AcNpHfO6 (P-31c) by r2SCAN+U -> absolute local spin moment on Np including SOC 1.71 μB, total m_s (with SOC) 1.89 μB per formula unit
CuSbO₃F (P-1) by r2SCAN+U -> absolute local spin moment on Cu including SOC 0.71 μB